crystal	symmetry	case	theory	result
MgCdZn2S4	P3m1	(0001) biaxial strain, ε = +2%	SevenNet-0 (machine-learned potential)	E(ε) − E(0) 5.618 meV atom⁻¹; mean in-plane normal stress in the tension-positive convention 1.964 GPa
In2GaAlO6	P-6m2	-	PBE+D3(BJ)-ATM	Debye characteristic temperature from elastic data 537.0 K
TiHfSi	P6_3/mmc	+2.4% equibiaxial strain in (0001), other strain components zero	GGA-PBEsol	lowest Γ-point phonon frequency excluding acoustic modes (imaginary reported as negative) 103.0 cm-1
ZrMoN2	R-3m	-	GGA-PBE	average DOS within approximately ±0.2 eV of the Fermi level 0.532 states/eV per atom; mean carrier speed at the Fermi energy 4.809 10⁵ m/s